NaS₂Tb [R-3m]
functional: PBEsol+SOC
net spin moment: 1.48 μB per atom

Cr4Zn2CP [P-3m1]
functional: PBEsol+SOC
remark: doubtful
net spin moment: 0.01 μB per atom

FeGe₂Sc₂Zn₄ [I4/mmm]
functional: PBEsol+SOC
net spin moment: 0.20 μB per atom

BPt₆Ti₂ [Fm-3m]
functional: PBEsol
remark: doubtful: two programs disagree under PBEsol
net spin moment: 0.29 μB per atom

CaFeOS [Cmc2₁], on the lattice of CaCoOS
functional: r²SCAN
net spin moment: 0.00 μB per atom

CuF₈Fe₂Sr [Cmmm]
functional: vdW-DF2
net spin moment: 0.73 μB per atom

Br₂Cl₄CsRbRh [I-4m2]
functional: HSEsol
net spin moment: 0.11 μB per atom

Fe₈GeSiY₂ [Immm]
functional: r²SCAN
net spin moment: 1.46 μB per atom

Co₂FeNi [I-4m2], +1.6% biaxial strain in the (001) plane
functional: PBEsol
net spin moment: 1.58 μB per atom

C₁₄H₁₀Br₄FeS₉ [P-1], at 2 GPa
functional: rVV10+SOC
net spin moment: 0.13 μB per atom

Cu₂MnS₃SeSi [Cm], at 7.5 GPa
functional: r²SCAN0
net spin moment: 0.62 μB per atom

Fe5Ga [P-3m1]
functional: r²SCAN
net spin moment: 2.15 μB per atom

K2OsBr6 [Fm-3m]
functional: SCAN
net spin moment: 0.22 μB per atom

NdTe₃ [Cmcm]
functional: r²SCAN+D3(BJ)
net spin moment: 0.75 μB per atom

Ba4ZrTaRu2O12 [R-3m], -1% biaxial strain in the (0001) plane
functional: PBEsol
net spin moment: 0.15 μB per atom

MnS₂Te [R-3m], +2% biaxial strain in the (0001) plane
functional: HSE06
net spin moment: 1.02 μB per atom

BaVSSe2 [Amm2], spins ferromagnetic
functional: vdW-DF-cx
net spin moment: 0.16 μB per atom

FeNiPtRh [Pmmm]
functional: LDA
net spin moment: 1.16 μB per atom

D019 Fe₃Ga, +2% uniaxial strain along [0001], other dimensions held
functional: TASK
net spin moment: 1.91 μB per atom

Fe4C2AsSe [P-6m2]
functional: PBEsol+SOC
net spin moment: 0.52 μB per atom

FeMnS₃ [P2₁/m]
functional: mBEEF
net spin moment: 0.76 μB per atom

Ag₂Li₂MoO₄ [C2/m], on the lattice of Na2Li2MoO4
functional: PBEsol
net spin moment: 0.07 μB per atom

Ca3NiO4 [R-3c]
functional: GAM
net spin moment: 0.25 μB per atom

Fe₄Ga [I4/m]
functional: optB88-vdW
net spin moment: 1.72 μB per atom

CrCu₃La₂P₄ [P-4m2], on the lattice of La2CrIr3P4
functional: optB88-vdW
net spin moment: 0.43 μB per atom

Y2CoRu2 [Immm]
functional: PBEsol
net spin moment: 0.21 μB per atom

hexagonal GeMn₃, +1.5% uniaxial strain along [0001]
functional: LAK
net spin moment: 2.71 μB per atom
observed: unstrained GeMn3 (D0_22, I4/mmm): saturation moment per atom 0.23 μB (298 K, composition Mn3.4Ge)

SrRuTeO6 [P312], -2.25% biaxial strain in the (0001) plane, other dimensions held
functional: mTASK
net spin moment: 0.22 μB per atom

AlCoPtRh [Pmmm], spins parallel
functional: r²SCAN
remark: doubtful: it relaxed to a cell whose proportions differ from the given one's by over 8%
net spin moment: 0.67 μB per atom

CuIn₂S₄V [Amm2]
functional: HSEsol
net spin moment: 0.25 μB per atom

MoNbSeTe₃ [P3m1]
functional: PBEsol+SOC
net spin moment: 0.04 μB per atom

Li₂MnSe₄Sn [I-4], -1.5% biaxial strain in the (110) plane
functional: PBEsol
net spin moment: 0.00 μB per atom